First-principles data

Calculations on the Pt(111)/wz-Al₀.₆₇Sc₀.₃₃N(0001)/Pt(111) heterostructure under short-circuit conditions (8 cation planes thick, ordered alloy with zigzag chains of the rarer cation, fcc Pt strained to fit the film, single domain, with 1/3 O added for each outermost cation at its top interface, polarized away from the top interface) with PBEsol on r2SCAN+rVV10 geometries (remark: not checked against measurements; an interface reacted) yield an electric field across the film thickness (negative when opposing the polarisation) of 3.7 MV/cm. Calculations on the Mo/o-HfO₂/Mo stack in short circuit ((001)-oriented Pca2_1 film, (110)-oriented metal) (8 cation planes thick, bcc Mo strained to fit the film, abrupt single-domain model, polarization counted from cubic fluorite, with 1 O removed for each outermost cation at its top interface, polarized away from the top interface) with LDA on r2SCAN+rVV10 geometries (remark: not checked against measurements) yield an electric field across the film thickness (negative when opposing the polarisation) of 4.0 MV/cm. Calculations on a shorted capacitor of tetragonal (P4mm) PbZr0.5Ti0.5O3 (001) between Ag(001) electrodes (16 cation planes thick, ending in (Zr,Ti)O2 below and PbO above, ordered alloy, fcc Ag strained to fit the film, single domain, polarized toward the top interface) with PBEsol on r2SCAN+rVV10 geometries (remark: not checked against measurements; sensitive to the k-mesh) yield an electric field across the film thickness (negative when opposing the polarisation) of -2.1 MV/cm. Calculations on the Ni(001)/wz-AlN(0001)/Ni(001) heterostructure under short-circuit conditions (8 cation layers, fcc nickel pseudomorphic to the film, single ferroelectric domain, abrupt junctions) with PBEsol on r2SCAN+rVV10 geometries (remark: not checked against measurements; the electrode is strained by up to 5.8%) yield an electric field across the film thickness (negative when opposing the polarisation) of 0.6 MV/cm. With PBEsol on r2SCAN+rVV10 geometries, we obtain for the Mo(110)/wz-Al₀.₆₇Sc₀.₃₃N(0001)/Mo(110) heterostructure under short-circuit conditions (8 cation planes thick, ordered alloy with zigzag chains of the rarer cation, bcc Mo strained to fit the film, abrupt single-domain model, with 1 N removed and 1 O added for each outermost cation at its top interface, polarized away from the top interface) (remark: not checked against measurements) an electric field across the film thickness (negative when opposing the polarisation) of 2.5 MV/cm. With RPBE on r2SCAN+rVV10 geometries, we obtain for a shorted SrRuO₃(001)/PbTiO₃(001)/SrRuO₃(001) MFM stack (tetragonal P4mm ferroelectric, RuO₂ electrode termination) (N = 17 cation planes, PbO-ended film, epitaxially strained cubic perovskite SrRuO₃ electrodes, abrupt interfaces, one polar domain, 100% Ca on the outermost cation sites at the top interface, P up (toward the top interface)) (remark: not checked against measurements; sensitive to spin; a band edge is near the Fermi level in r2SCAN+rVV10, so carriers may spill into the film) an electric field across the film thickness (negative when opposing the polarisation) of -3.6 MV/cm. With PBEsol on r2SCAN+rVV10 geometries, we obtain for a shorted capacitor of polar (Pca21) Hf0.5Zr0.5O2 (001) between Mo(110) electrodes (8 cation planes thick, ordered alloy, bcc Mo strained to fit the film, abrupt single-domain model, polarization counted from cubic fluorite, with 1/2 H added for each outermost cation at its top interface, polarized away from the top interface) (remark: not checked against measurements) an electric field across the film thickness (negative when opposing the polarisation) of -0.1 MV/cm. With TASK on r2SCAN+rVV10 geometries, we obtain for a shorted capacitor of wurtzite Al0.67Sc0.33N (0001) on Mo(110) and under Ti-ended TiN(111) (8 cation planes thick, ordered alloy with zigzag chains of the rarer cation, bcc Mo and rock-salt TiN strained to fit the film, abrupt single-domain model, polarized away from the top interface) (remark: not checked against measurements; the top electrode is strained by up to 5.6%) an electric field across the film thickness (negative when opposing the polarisation) of 5.0 MV/cm. With r2SCAN+rVV10, we obtain for the Pt(111)/wz-AlN(0001)/Pt(111) heterostructure under short-circuit conditions (8 cation planes thick, fcc Pt strained to fit the film, abrupt single-domain model, with 1 N added for each outermost cation at its top interface, polarized toward the top interface) (remark: not checked against measurements; an electrode reconstructed) an electric field across the film thickness (negative when opposing the polarisation) of -6.5 MV/cm. With RPBE on r2SCAN+rVV10 geometries, we obtain for an MFM capacitor at 0 V (ferroelectric: tetragonal P4mm BaTiO₃ (001), both electrodes: Pt (001)) (17 cation planes, BaO-terminated, fcc Pt strained to the film, abrupt single-domain model, Sr in place of all the outermost cations at the top interface, polarized away from the top interface) (remark: not checked against measurements) an electric field across the film thickness (negative when opposing the polarisation) of 0.7 MV/cm. Calculations on an MFM capacitor at 0 V (ferroelectric: tetragonal P4mm KNbO₃ (001), both electrodes: Pt (001)) (16 cation planes thick, ending in NbO₂ below and KO above, fcc Pt strained to fit the film, abrupt single-domain model, polarized toward the top interface) with TASK on r2SCAN+rVV10 geometries (remark: not checked against measurements; a band edge is near the Fermi level in r2SCAN+rVV10, so carriers may spill into the film) yield an electric field across the film thickness (negative when opposing the polarisation) of 0.0 MV/cm. Calculations on the short-circuited Ir/o-Hf₀.₅Zr₀.₅O₂/Ir heterostructure (polar Pca2_1 phase, all layers (111)-oriented) (6 cation planes thick, ordered alloy, fcc Ir strained to fit the film, abrupt single-domain model, polarization counted from cubic fluorite, with 1/2 H added for each outermost cation at its top interface, polarized away from the top interface) with RPBE on r2SCAN+rVV10 geometries (remark: not checked against measurements) yield an electric field across the film thickness (negative when opposing the polarisation) of 0.6 MV/cm.